r2SCAN+rVV10 predicts that CsCu2AtCl2 (P21/m) has a number of 5p electrons per cesium atom in filled states of 6.0, an occupied Cs 5p band centre relative to the VBM of -8.08 eV, a number of 3d electrons per copper atom in filled states of 9.8, an occupied Cu 3d band centre relative to the VBM of -1.17 eV, a number of 6p electrons per astatine atom in filled states of 5.3 and an occupied At 6p band centre relative to the VBM of -2.89 eV.